* otherwise H-passivated (110) surface of Si, band of the Si-Si stretch of SiH3 bonded to Si (mixed with the motion of the slab's own bonds; one mode per cell) at the reacting site before the step SiH3* → SiH* + H2(g) (at two bonded surface atoms (Si-SiH3 and Si-H)), 1.3 nm² per periodic cell: PBEsol mean length of the stretching bonds 2.357 Å
* β-Si3N4(0001) with 6.0 NH2 and 6.0 NH per nm², band of the antisymmetric C-H stretch of CH3 bonded to N (the lower in wavenumber of 2 such; 2 modes per cell) at the reacting site after the step N-H* + Hf(NEtMe)4 → N-Hf(NEtMe)3* + HNEtMe, 1.5 nm² cell: r2SCAN+rVV10 (remark: the product may have lower forms) mean length of the stretching bonds 1.102 Å, Cartesian force constant between the bond's two atoms (along the bond) 27.0 eV/Å²
* amorphous SiO2 with 4.1 OH per nm², band of the Si-O stretch of O bonded to Hf and Si (mixed with the symmetric Hf-O stretch of O bonded to Hf and Si; motion of the slab's own bonds; the highest in wavenumber of 3 such; one mode per cell) at the reacting site after the step O-H* + (O)2HfCl2* → (O)3HfCl* + HCl (earlier: HfCl4 binds at O-H and loses Cl as HCl, then the grafted group loses Cl as HCl to another O-H), 1.5 nm² cell: PBEsol (remark: one small patch, and a learned potential made the glass; the product may have lower forms) mean length of the stretching bonds 1.619 Å
* (0001)-oriented α-Al$_{2}$O$_{3}$ with a hydroxylated surface (15.3 bridging OH sites/nm²), band of the antisymmetric C-H stretch of CH3 bonded to N (the higher in wavenumber of 2 such; 2 modes per cell) at the reacting site after the step O-H* + SiMe2(NMe2)2 → O-SiMe2(NMe2)* + HNMe2, 1.4 nm² per periodic cell: rev-vdW-DF2 (remark: the product may have lower forms) mean length of the stretching bonds 1.100 Å
* Ge(100)-(2×1) with 0.5 ML OH and 0.5 ML H (one of each on every dimer, OH all on one side of the row), band of the Hf-N stretch of N bonded to two C and Hf (mixed with the skeletal bend at CH2 bonded to C and N; the 3rd highest in wavenumber of 3 such; one mode per cell) at the reacting site after the step O-H* + Hf(NEtMe)4 → O-Hf(NEtMe)3* + HNEtMe, 1.3 nm² per periodic cell: r2SCAN+rVV10 (remark: the product may have lower forms) mean length of the stretching bonds 2.082 Å, Cartesian force constant between the bond's two atoms (along the bond) 14.4 eV/Å², share of the named motion in the band 29 %
* hydroxylated m-HfO$_{2}$($\bar{1}$11) surface (OH coverage: 2.3 nm⁻² terminal, 2.3 nm⁻² bridging), band of the O-H stretch of hydrogen-bonded OH bonded to two Hf (the lower in wavenumber of 2 such; one mode per cell) at the reacting site before the step (O)2HfCl2* + H2O → (O)2HfCl(OH)* + HCl (earlier: HfCl4 binds at O-H and loses Cl as HCl, then the grafted group loses Cl as HCl to another O-H), 1.3 nm² per periodic cell: r2SCAN+rVV10 mean length of the stretching bonds 0.992 Å, Cartesian force constant between the bond's two atoms (along the bond) 36.0 eV/Å², hydrogen-bond length from H to O 1.79 Å